Computed values

Compound	System	Theory	Remark	Result
SiCl2F adsorbed on Si-terminated tetragonal MoSi2(112)	-	rev-vdW-DF2	-	shortest bond from adsorbate Si to surface Si 2.34 Å; F-Si bond length within the adsorbate 1.60 Å; Si-Cl bond length within the adsorbate 2.07 Å
reaction HCl* + O* → OH* + Cl* on Al-terminated γ-TiAl(110)	-	harmonic transition-state theory on rev-vdW-DF2	this method missed its lab check on barriers; a lower minimum than the products' lies just after the saddle	log10 of the backward rate constant in s⁻¹ (300 °C, per site at unit coverages) 10.5
a-HfO2-coated a-In3GaZn2O8	O atom (bonded to 3 Hf at 2.12 to 2.34 Å; 3.5 Å from the defect's centre; 2.1 Å into the amorphous HfO2 from the interface) at an O vacancy (charge +2; 4.4 Å into the amorphous HfO2 from the interface) in a stack	PBEsol ΔSCF on HSE06 geometries	atoms' shifts narrowly missed their lab check; one small model of the interface; includes a wider rearrangement of the stack; atoms move off their sites; the defect has rebonded away from its first site; includes this model's interface dipole	core-level O 1s binding-energy shift (relative to the mean line inside the amorphous In3GaZn2O8 without the defect) 0.14 eV; initial-state part of the O 1s shift (relative to the mean line inside the amorphous In3GaZn2O8 without the defect) 0.17 eV; final-state (screening) part of the O 1s shift (relative to the mean line inside the amorphous In3GaZn2O8 without the defect) -0.03 eV
wz-GaN:Ca,Ti with 8.33% Ca and 8.33% Ti as percentages of all cation sites	cell relaxed to zero stress, single Ga40Ca4Ti4N48 SQS, all units switched together via the layered hexagonal phase	PBEsol	the same calculation in r2SCAN+rVV10 missed its lab check; real films switch at far lower fields	intrinsic coercive field from the path's steepest slope (forward) 31.1 MV/cm; intrinsic coercive field from the path's steepest slope (backward) 30.3 MV/cm
pristine Mo(110)	-	r²SCAN on r²SCAN+rVV10 geometries	-	work function 4.63 eV
gaseous GeI4	name: germanium tetraiodide	PBE0-D3(BJ)//ωB97X-D3(BJ)	not checked against measurements; probably a little low, as the bonds to iodine come out too short	vertical electron affinity 1.88 eV; anion vertical detachment energy 2.99 eV
methylated amorphous SiO2 with 2.8 Si-CH3/nm² and 1.4 OH/nm² (model of SiOCH)	tricarbonyl(trimethylenemethane)ruthenium adsorbed on a full inhibitor layer of bis(dimethylamino)dimethylsilane (bound by SiMe2(NMe2)2 + H* → SiC4H12N* + C2H7N; 0.7 per nm²), surface cell area 1.45 nm², p = 10 Pa	transition-state theory on r²SCAN+rVV10	not checked against measurements; one patch of a glass that a learned potential made; the slab may have a lower form; with estimated vibrations	log10 of the equilibrium fractional coverage by the intact molecule, ignoring reactions (250 °C) -8.8
bare Ru(0001) surface	reaction CoCp(CO)2 → Co(C5H5)(CO)* + CO* (CoCp(CO)2 = dicarbonyl(cyclopentadienyl)cobalt) at a full inhibitor layer of bis(dimethylamino)dimethylsilane (bound by SiMe2(NMe2)2 → SiC6H17N2* + ½ H2; 1.9 per nm²), less one molecule per cell,, 1.57 nm² of surface per supercell	optB88-vdW//r²SCAN+rVV10	not checked against measurements; from a constrained structure, not a true saddle	transition-state energy (relative to the separated reactants) -2.96 eV; activation barrier (from the adsorbed state) -0.06 eV
hydrogen-terminated GaN(000-1) surface	reaction In(CH3)3(g) + H* → In(CH3)2* + CH4(g) (exchange with a surface group; the molecule's C atom bonds to the surface group's H atom, and the rest of the molecule stays on the surface) at a surface N atom, three out of four top-layer atoms carry H, 1.05 nm² simulation cell	rev-vdW-DF2//r²SCAN+rVV10	not checked against measurements	activation barrier (from the adsorbed state) 1.25 eV; transition-state energy (relative to the separated reactants) -0.28 eV; reverse barrier (from the adsorbed products) 1.06 eV
P21/c monoclinic phase of ZrO2 with In dopants on 6.25% of cation sites and Nb co-dopants on 6.25%	fully relaxed, single Zr28In2Nb2O64 SQS	r2SCAN	not checked against measurements	mean optical permittivity 4.92
gas-phase dissociative electron attachment e⁻ + Se(SiMe3)Cl → SeCl⁻ + SiMe3	-	CCSD(T)//ωB97X-D3(BJ)	not checked against measurements	thermochemical threshold energy at 0 K 0.95 eV
(100) HfF4 surface	reaction Hf(NMe2)3* + F* + Ga(NMe2)3(g) → Hf(NMe2)4* + GaF(NMe2)2(g) at a top Hf atom (originally bonded to 6 F), periodic surface cell, 1.52 nm² in area	HSE06-D3(BJ)//r²SCAN+rVV10	not checked against measurements; a state may be metastable	reaction energy of the ligand's uptake -0.05 eV